According to hybrid DFT (HSE06), the complex formed by a N monovacancy and a Ge-for-Ga substitution (V_{N}–Ge_{Ga}) in gallium(III) nitride has a net spin moment (charge +2) of 0 μB, a net spin moment (charge +1) of 1 μB and a net spin moment (charge 0) of 0 μB.

At the DD-RSH-CAM level, interstitial Ga in wurtzite GaAs [P63mc] (remark: further charges may be stable) shows a transition level above valence band (+1/0) of 1.52 eV and a transition level below conduction band (+1/0) of 0.00 eV.